DFT results

When O at a substitutional site in Si (in its lowest form at each charge) is calculated with DFT-r2SCAN, the V$_{rel}$ (q = 0) is -13.3 Å³, the lowest (most negative or least positive) strain derivative of the formation energy among defect orientations, (001) biaxial tension, q = 0 is 1 meV/%, the upper bound over defect orientations of the formation energy change per unit tensile biaxial strain in the (001) plane, defect charge 0 is 302 meV/%, the lowest slope of formation energy vs. tensile strain among defect orientations, uniaxial stress along [110], charge 0 is 1 meV/% and the rate of change of the formation energy with uniaxial-stress tensile strain along [110], q = 0, highest value over orientations is 146 meV/%.
We ran r²SCAN+rVV10 on the reaction O-SiMe3* + AlMe3 → O-AlMe2* + SiMe4 (inhibitor's displacement; following O-H* + SiMe3(NMe2) → O-SiMe3* + HNMe2; the grafted Si is bonded to one O of the surface) on hydroxylated α-Al$_{2}$O$_{3}$ substrate, (0001) face, bridging OH site density 15.3 nm⁻² (1.37 nm² cell) (remark: not checked against measurements; a higher saddle may lie on the way; other bonds change too) and found that its activation barrier relative to the adsorbed state is 2.18 eV, its apparent activation energy (TS relative to the separated reactants) is 1.51 eV, its E$_{a}$,rev (from adsorbed products) is 3.08 eV and its max(E$_{j}$ − E$_{i}$) over all states i and later states j of the reaction path, including the desorbed state is 2.18 eV.
We ran r²SCAN with half a core hole on an O atom (neighbours Zn at 1.97 Å (which has 5 O), In at 2.06 Å (5 O), In at 2.06 Å (5 O)) in low-density a-InGaZnO$_{4}$ model with ρ = 5.24 g·cm⁻³ (defect-free, quenched sample 2, 1 eV broadening, energy scale calibrated to ZnO's measured peak) (remark: such values missed their lab check; a learned potential made the glass) and found that its X-ray absorption onset E$_{onset}$ at the O K edge (0.25 Mb criterion) is 531.04 eV, its intensity-weighted mean energy of the O K-edge absorption (528–548 eV) is 538.60 eV, its O K-edge XANES peak energy (peak 1 of 5) is 534.5 eV, its hν at the 2nd of 5 O K-edge absorption maxima is 536.6 eV, its position of the 3rd of 5 oxygen K-edge X-ray absorption peaks is 540.4 eV and its X-ray absorption peak energy E$_{p}$ (O K edge, 4th of 5 peaks) is 543.5 eV.
When an N atom (in a molecule with no bond to the surface; bonded to 2 C and Sn; accepting an H bond from O) of intact adsorbed Sn(NMe2)4 on non-crystalline SiO$_{2}$ carrying 4.1 OH per nm² of surface (coverage 0.69 per nm²) is calculated with HSE06 ΔSCF on r²SCAN+rVV10 geometries (remark: not checked against measurements; one small patch, and a learned potential made the glass; the surface is metastable, as it has a lower form; at best metastable, as a reacted form is lower), the ΔE$_{B}$(N 1s) vs. gas-phase Sn[N(CH3)2]4 (N bonded to 2 C and Sn) is 1.41 eV.
When wurtzite GaN doped with 33.3% In on the cation sites ((0001) film at -1% biaxial strain, one quasi-random Ga32In16N48 cell, lowest unconstrained path found for polarization reversal in 48 formula units) is calculated with r²SCAN+rVV10, the transition-state volume per cation is 25.54 Å³, the c/a ratio in the transition-state geometry is 1.699 and the theoretical energy band gap (at the transition state) is 1.34 eV.
We ran DFT-PBEsol on pseudomorphic osmium on iridium (100) (remark: the same calculation in r2SCAN+rVV10 missed its lab check on wetting) and found that its layer 1 addition energy per atom, relative to the equilibrium bulk metal (negative: wets) is 0.56 eV, its energy per atom to add ML 2, referenced to strain-free bulk metal is 0.01 eV, its energy per atom to add ML 3, referenced to strain-free bulk metal is 0.17 eV, its difference in surface energy between the 1 ML-covered and clean substrate, film atoms referenced to the bulk metal is 1.22 J/m², its cohesive energy per atom of the first monolayer on the substrate, including film–substrate bonding, vs. free atoms (positive = bound) is 8.90 eV and its energy per atom to bury the first monolayer beneath the top substrate layer is -0.64 eV.
When C diffusing interstitially in Rh (Fm$\bar{3}$m, cubic) (under 1 bar each of CH4 and H2, as if the solution stayed dilute and no compound formed) is calculated with PBEsol + harmonic transition-state theory on rescaled r²SCAN geometries and vibrations (remark: the same calculation in r2SCAN missed its lab check on diffusivities), the log₁₀[Φ/(atoms m⁻¹ s⁻¹)] at 100 °C is -22.4, the log₁₀[Φ/(atoms m⁻¹ s⁻¹)] at 400 °C is 0.0 and the log₁₀[Φ/(atoms m⁻¹ s⁻¹)] at 800 °C is 10.7.
We ran DFT-r2SCAN on a Ga atom (bonded to 5 O; 3.45 Å from the defect) at interstitial H (charge -1; as a hydroxyl; nearest metals Ga at 2.4 Å, In at 2.6 Å, In at 2.6 Å, In at 2.6 Å and In at 2.9 Å) in amorphous In-Ga-Zn-O (In:Ga:Zn = 2:2:1) (remark: not checked against measurements; a learned potential made the glass; it may ionize in a larger cell; metals trap two of the electrons, and in HSE06 such forms are almost never as stable as charge +1; without the cell's charged background, about 0.2 eV higher per unit of positive charge; with the core hole its sign may differ) and found that its Ga 1s binding energy shift without final-state effects, relative to the Ga average in the defect-free film is -0.35 eV and its initial-state ΔBE(Ga 1s) vs. the same atom without the defect is -0.25 eV.